RhCuLi2O4 (#10) by DFT (LDA) -> density of electronic states g(E) within roughly 0.4 eV on either side of the Fermi level 0.551 states/eV per atom, spin polarisation near the Fermi level -12.34 %, largest on-site spin moment 0.309 μ_B